Calculated properties

| formula | space group | experimental value | theory | result |
|---|---|---|---|---|
| ZrMoN2 | P-6 | - | PBEsol | ρ 7.831 g/cc; average nearest-neighbor distance ⟨d$_{NN}$⟩ 2.113 Å; unit-cell edge length a 5.214 Å; unit-cell edge length c 5.816 Å; ⟨d$_{NN}$⟩ (Mo site, 6-fold coordination) 2.131 Å |
| WCrS$_4$ | No. 187 | - | rev-vdW-DF2 | ρ 5.916 g/cc; average nearest-neighbor distance ⟨d$_{NN}$⟩ 2.355 Å; unit-cell edge length a 3.108 Å; unit-cell edge length c 12.21 Å; ⟨d$_{NN}$⟩ (S site, 3-fold coordination) 2.355 Å |
| CaF2-type PtAl$_2$ | - | density 7.963 g/cm³ (X-ray), a = 5.92 Å (cF12) | PBE | ρ 7.848 g/cc; average nearest-neighbor distance ⟨d$_{NN}$⟩ 2.577 Å; unit-cell edge length a 5.951 Å; ⟨d$_{NN}$⟩ (Al site, 4-fold coordination) 2.577 Å |
| GaAl$_6$BAs$_8$ | No. 111 | - | PBE | ρ 3.929 g/cc; average nearest-neighbor distance ⟨d$_{NN}$⟩ 2.372 Å; unit-cell edge length a 5.625 Å; unit-cell edge length c 11.25 Å; mean radius of the first coordination shell around the arsenic site 2.409 Å |
| rock-salt TiC | - | density 4.9 g/cm³ (fibre), a = 4.327 Å (fcc, X-ray diffraction) | PBE | ρ 4.887 g/cc; average nearest-neighbor distance ⟨d$_{NN}$⟩ 2.167 Å; unit-cell edge length a 4.334 Å; ⟨d$_{NN}$⟩ (Ti site, 6-fold coordination) 2.167 Å |
| CsLaBi | No. 139 | - | PBE | ρ 5.620 g/cc; average nearest-neighbor distance ⟨d$_{NN}$⟩ 3.634 Å; unit-cell edge length a 5.286 Å; unit-cell edge length c 20.34 Å; ⟨d$_{NN}$⟩ (Cs site, 13-fold coordination) 4.399 Å |
| CaMgAgN | No. 216 | - | PBEsol | ρ 4.608 g/cc; average nearest-neighbor distance ⟨d$_{NN}$⟩ 2.793 Å; unit-cell edge length a 6.451 Å; ⟨d$_{NN}$⟩ (Ca site, 8-fold coordination) 2.793 Å |
| WS$_3$ | No. 221 | - | PBE | ρ 4.529 g/cc; average nearest-neighbor distance ⟨d$_{NN}$⟩ 2.341 Å; unit-cell edge length a 4.683 Å; ⟨d$_{NN}$⟩ (S site, 2-fold coordination) 2.341 Å |
| NaH | Fm-3m | density 1.36 g/cm³ (298 K), a = 4.89 Å (rock salt) | PBE | ρ 1.415 g/cc; average nearest-neighbor distance ⟨d$_{NN}$⟩ 2.415 Å; unit-cell edge length a 4.830 Å; ⟨d$_{NN}$⟩ (Na site, 6-fold coordination) 2.415 Å |
| GePbCSn | P3m1 | - | rev-vdW-DF2 | ρ 7.367 g/cc; average nearest-neighbor distance ⟨d$_{NN}$⟩ 2.454 Å; unit-cell edge length a 3.639 Å; unit-cell edge length c 16.14 Å; mean radius of the first coordination shell around the lead site 2.773 Å |
| Ge3Sb4 | P31c | - | PBEsol | ρ 5.518 g/cc; average nearest-neighbor distance ⟨d$_{NN}$⟩ 2.692 Å; unit-cell edge length a 11.15 Å; unit-cell edge length c 7.876 Å; ⟨d$_{NN}$⟩ (Sb site, 3-fold coordination) 2.722 Å |
| TaW$_2$MoS$_8$ | No. 25 | - | r²SCAN+rVV10 | ρ 6.778 g/cc; average nearest-neighbor distance ⟨d$_{NN}$⟩ 2.417 Å; unit-cell edge length a 3.218 Å; b-axis lattice constant 12.30 Å; unit-cell edge length c 5.575 Å; ⟨d$_{NN}$⟩ (S site, 3-fold coordination) 2.421 Å |